First-principles data

According to r2SCAN+rVV10 with independent particles and r2SCAN+rVV10's gap, where absorption reaches 1 per μm, Hg3ZnS4 [P-43m] (gap: own, wavelength: 589, thickness: 500) has a photon energy at α = 1 × 10⁴ cm⁻¹ of 0.47 eV.
At the r2SCAN level, monoclinic AlK₂CsO₃ [C2/m] shows a ρ_calc of 3.60 g/cm3, an E_compound − E_competing phases of 3 meV per atom and a crystal binding energy relative to isolated atoms of 4.21 eV/atom.